DFT results

The reaction [C2H5O]* + Hf(MeCp)2Me(OMe) → Me* + [C2H5O]Hf(MeCp)2(OMe) (Hf(MeCp)2Me(OMe) = methoxo(methyl)bis(methylcyclopentadienyl)hafnium) at a full inhibitor layer of ethanol (bound by EtOH + OH* → C2H5O* + H2O; 5.9 per nm²) on amorphous HfO2 surface bearing 6.7 OH groups per nm² (1.19 nm² cell) was studied in optB88-vdW//r2SCAN+rVV10 (remark: not checked against measurements; a higher saddle may lie on the way; one patch of a glass that a learned potential made), where its transition-state energy referenced to the reactants at infinite separation equals 2.46 eV and its barrier height measured from the adsorbed state equals 3.60 eV.

Within optB88-vdW//r2SCAN+rVV10, the reaction Ru(EtCp)2 → C14H17Ru* + H* (by C-H scission; Ru(EtCp)2 = bis(ethylcyclopentadienyl)ruthenium) at a full inhibitor layer of (dimethylamino)trimethylsilane (bound by SiMe3(NMe2) → SiC5H14N* + ½ H2; 2.2 per nm²) on bare Ru(10-10) (0.92 nm² cell) (remark: not checked against measurements; its electronic state is in doubt; r2SCAN+rVV10's magnetism here may be an artefact) is found to have a transition-state energy referenced to the reactants at infinite separation of -0.38 eV, a barrier height measured from the adsorbed state of 0.96 eV, a change in transition-state energy on inhibition, inhibited minus uninhibited, most favourable site on each surface of 2.76 eV and a ΔE_rxn (separated reactants → adsorbed products) of -1.10 eV.

The reaction [C2H4S2]H* + HfCl4 → [C2H4S2]HfCl3* + HCl at a full inhibitor layer of 1,2-ethanedithiol (bound by ethanedithiol → C2H5S2* + ½ H2; 6.1 per nm²) on Cu(111) (clean surface) (1.48 nm² cell, gas at 10 Pa) was studied in transition-state theory on rev-vdW-DF2//r2SCAN+rVV10 (remark: not checked against measurements; an unconfirmed saddle; with estimated vibrations), where its Arrhenius activation energy of the reaction from the adsorbed state at 250 °C equals 0.86 eV, its log10 of the rate constant from the adsorbed state in s⁻¹ at 250 °C equals 4.9, its base-10 logarithm of the reverse rate coefficient in s⁻¹ at 250 °C equals 10.5 and its log10 of the reaction probability at 250 °C equals -6.4.

Within r2SCAN+rVV10, the reaction Ir(MeCp)(chd) → Ir(MeCp)* + chd (Ir(MeCp)(chd) = (1,3-cyclohexadiene)(methylcyclopentadienyl)iridium) on amorphous SiO2 surface bearing 4.1 OH groups per nm² (1.45 nm² cell) (remark: not checked against measurements; one patch of a glass that a learned potential made; the slab has a lower form) is found to have a reaction energy including product desorption, relative to the separated reactants of 3.26 eV and a ΔEr for non-interacting reactants going to non-interacting products, with the surface annealed of 2.78 eV.

Within transition-state theory on r2SCAN+rVV10, the reaction EtI → I* + C2H5* (EtI = iodoethane) on bare TiN(100) surface (1.16 nm² cell, gas at 10 Pa) (remark: this method missed its lab check on sticking probabilities; no saddle was found) is found to have a log10 of the forward turnover frequency in s⁻¹ at 250 °C, neglecting the reverse reaction of 4.3.

Within transition-state theory on r2SCAN+rVV10, the reaction Hf(NMe2)4 → C8H23HfN4* + H* (by C-H scission, on the surface's metal atoms; Hf(NMe2)4 = tetrakis(dimethylamido)hafnium) at a full inhibitor layer of aniline (bound by aniline → C6H6N* + ½ H2; 3.5 per nm²), less one molecule per cell, on 0.50 ML O/W(110) in the (2×1) phase (3-fold hollow sites) (1.70 nm² cell, gas at 10 Pa) (remark: not checked against measurements; a product has no bond to the surface, and might desorb; assumes that the H is carried off; with estimated vibrations) is found to have a log10(net TOF / s⁻¹) at 150 °C, without competing reactions of 0.2, a log10(net TOF / s⁻¹) at 250 °C, without competing reactions of -1.2 and a log10(net TOF / s⁻¹) at 350 °C, without competing reactions of -2.2.

H2 adsorbed on a full inhibitor layer of pivalic acid (bound by tBuCOOH → C5H9O* + O* + ½ H2; 2.6 per nm²) on bare Mo(110) (1.54 nm² cell) was studied in rev-vdW-DF2//r2SCAN+rVV10 (remark: r2SCAN+rVV10 missed its lab check on layers' densities and losses), where its molecular adsorption energy (negative if bound) equals -0.06 eV.

The reaction SiMe3(NMe2) → C5H14NSi* + H* (by C-H scission; SiMe3(NMe2) = (dimethylamino)trimethylsilane) on Rh(111) (clean surface) (0.99 nm² cell) was studied in r2SCAN+rVV10 (remark: r2SCAN+rVV10's magnetism here may be an artefact), where its C–H separation at the saddle point for the bond that breaks equals 1.45 Å, its lower bound on the saddle-point imaginary frequency equals 803 1/cm and its ΔZPE‡ relative to the separated reactants equals -0.14 eV.

Within r2SCAN+rVV10, tetraisopropoxohafnium adsorbed on Pt(111) (clean surface) (1.67 nm² cell) (remark: its electronic state is in doubt) is found to have a molecular adsorption energy (negative if bound) of -3.03 eV.